Formula & Space group & System & Functional & Mean distance from Be to 4 As neighbours (for the defect's Be, 64-site cell, one k-point) [Å] \\
\hline
zinc blende GaAs & F$\bar{4}$3m, no. 216 & substitutional Be on the Ga site (BeGa), q = -1, point group T$_{d}$ & RPBE at r²SCAN's lattice & 2.268 \\